With DFT-LDA, we obtain for GaAl5N3P3 (P1, #1) a theoretical band-gap energy of 0.39 eV.
Calculations on a sheet of CdZnCl4 (P2/m) (3 layers) with PBE0@PBE yield a VBM depth below vacuum of 9.20 eV.
With SCAN, we obtain for Zr2TiSi3O12 (P2, #3) (remark: doubtful) a directionally averaged hole effective mass (harmonic mean) of 2.250 mₑ.
With GGA-PBEsol, we obtain for K3BaSe2Cl (P4/mmm) a lattice parameter a of 6.477 Å and a cell length c of 6.328 Å.
Calculations on the (10-10) surface plane of Cu2InAlO4 (P-3m1, #164) (8.0 Å film) with r2SCAN+rVV10 (remark: doubtful: it includes the strain energy of another functional's geometry) yield a surface energy σ of 0.89 J/m².
Calculations on the neutral In vacancy (site 2 of 2) in YScInN3 (P3m1, #156) (36-atom cell) with GGA-PBEsol yield a mean outward relaxation of the nearest neighbours around the defect of 0.122 Å and a largest host-atom relaxation distance of 0.138 Å.
Calculations on Nb3C2N (P6322, #182) with PET-OMAD-S (machine-learned potential) yield a formation energy per atom of -0.85 eV per atom.
Calculations on the (10-10) surface of CaNi2Si (P63/mmc) (3.4 Å film) with GGA-PBEsol yield a surface energy σ of 1.88 J/m².
Calculations on ilmenite-type MgSnO3 with SevenNet-0+D3(BJ) (machine-learned potential) yield a mean atomic volume of 11.5 Å³ per atom.
With GGA-PBEsol, we obtain for W substituting for Ta in TaNbRu2 (P4/mmm) (1 in 8) a substitutional energy of 1.18 eV.
Calculations on Al3GaSb2As2 (Cmm2, #35) with revPBE yield a mean atomic volume of 27.3 Å³ per atom.
Calculations on the (1 0 0) surface plane of ordered PtGe0.5Si0.5 (Pmn21, #31) (5.4 Å film) with GGA-PBE yield a DOS within ~0.2 eV of EF of 0.421 states/eV per atom.